{"compound": "CrFe2Al", "space_group": "F-43m", "method": "GGA-PBEsol", "remark": "doubtful", "density of electronic states g(E) within roughly 0.2 eV on either side of the Fermi level [states/eV per atom]": 0.774, "Fermi velocity averaged over the Fermi surface [10⁵ m/s]": 2.295, "spin polarisation in the vicinity of the Fermi level [%]": -36.28, "VRH shear modulus G [GPa]": 84.08, "Hill-averaged Young's modulus [GPa]": 217.3, "elastic stiffness constant C11 [GPa]": 217.6}
{"compound": "Rh7In", "space_group": "Fm-3m", "method": "PET-OMat-S (machine-learned potential)", "mean atomic volume [Å³/atom]": 15}
{"compound": "chalcopyrite AgAlSe2", "space_group": "I-42d", "method": "GGA-PBEsol", "wavenumber of the lowest-lying optical phonon at the Brillouin zone centre (negative if imaginary) [1/cm]": 25.92}
{"compound": "MgHgZn2Te2Se2", "space_group": "P1", "method": "GGA-PBEsol", "mean atomic volume [Å³/atom]": 28}